Computed values

With MACE-MPA-0 (machine-learned potential), we obtain for D022 TiAl3 (space group I4/mmm) (remark: without LO-TO splitting) a top zone-centre optical mode of 335 cm-1.

With HSE03, we obtain for Li$_{4}$TiO$_{4}$ (space group Cmcm, No. 63) (uniaxial ε_[001] = +1%, ε$_{⊥}$ = 0) a calculated E$_{g}$ of 6.05 eV.

Calculations on CuAgCl$_{2}$ (space group P4/mmm, No. 123) (cell parameters taken from NaAgCl$_{2}$) with PBEsol yield a lowest zone-center optical phonon frequency (negative if imaginary) of -124.3 cm-1.

Calculations on MgAg$_{2}$ (space group Immm, No. 71) (under uniaxial strain of -1.5% in the [001] direction) with PET-MAD-S 1.6 (machine-learned potential) yield an energy difference ΔE with respect to the unstrained lattice of 0.599 meV/atom and a uniaxial stress (tension positive) of -0.793 GPa.